Simulation summary

stannite-type Cu2HgSnTe4 | r2SCAN+rVV10 | Q_LSP (−ε′/ε″) at 250 nm 0.123